Computed values

crystal & system & method & remark & segregation energy from a substitutional site in bulk Mo (negative if bound) [eV] \\
\hline
Ge segregated at the Σ5 (310)[001] symmetric tilt grain boundary in bcc Mo & most compressed Mo substitutional site, solute coverage 1/0.78 nm⁻² & DFT-r2SCAN & this method missed its lab check & 0.03 \\